DFT results

slab of Pca2_1 Hf₀.₅Zr₀.₅O₂(111) in contact on both sides with the (111) surface of short-circuited rhodium electrodes, 6 cation planes thick, ordered alloy, fcc Rh strained to fit the film, abrupt single-domain model, polarization counted from cubic fluorite, with 1/2 H added for each outermost cation at its top interface, polarized away from the top interface, planes counted from the interface that the polarization points away from | r2SCAN+rVV10 (remark: not checked against measurements) | out-of-plane polar shift between the cation and anion sublattices at cation layer 1: 0.14 Å | out-of-plane polar shift between the cation and anion sublattices at cation layer 2: 0.17 Å | out-of-plane polar shift between the cation and anion sublattices at cation layer 3: 0.17 Å | out-of-plane polar shift between the cation and anion sublattices at cation layer 4: 0.17 Å | out-of-plane polar shift between the cation and anion sublattices at cation layer 5: 0.17 Å | out-of-plane polar shift between the cation and anion sublattices at cation layer 6: 0.22 Å